| crystal | system | functional | remark | result |
|---|---|---|---|---|
| conversion of one adsorbed H$_2$O$_2$ to 2 adsorbed OH species on the iridium (111) surface precovered by CH$_2$CHCH$_2$ at an areal density of 2.9 per nm² | simulation cell of 1.03 nm² in the surface plane | rev-vdW-DF2 | this method missed its lab check on clean surfaces' barriers | forward activation barrier from the adsorbed reactant 0.05 eV; reverse barrier referenced to the products adsorbed separately 2.69 eV |
| reaction (CH$_3$)$_3$CNH$_2$* → CH$_3$C(CH$_2$)(CH$_3$)NH$_2$* + H* on Ru(0001) precovered with 1.3 DMBD per nm² | 1.59 nm² cell, dmbd: 2,3-dimethylbutadiene | r2SCAN+rVV10//rev-vdW-DF2 | the same calculation in rev-vdW-DF2 missed its lab check on clean surfaces' barriers | forward activation barrier from the adsorbed reactant 0.60 eV |
| reaction MoH2(EtCp)2* → MoH2(cyclo[C(CH2CH2)CHCHCHCH])(EtCp)* + H* on Mo(110) precovered with 9.1 H per nm² | simulation cell of 1.75 nm² in the surface plane | RPBE//rev-vdW-DF2 | an adsorbate's ring lies on the surface, and has nearly left its metal | forward activation barrier from the adsorbed reactant 1.27 eV |
| COOH* fragmentation step giving CO* + OH* on an Rh(100) slab | - | RPBE//rev-vdW-DF2 | the saddle is mainly another motion than the bond's breaking | forward activation barrier from the adsorbed reactant 0.43 eV |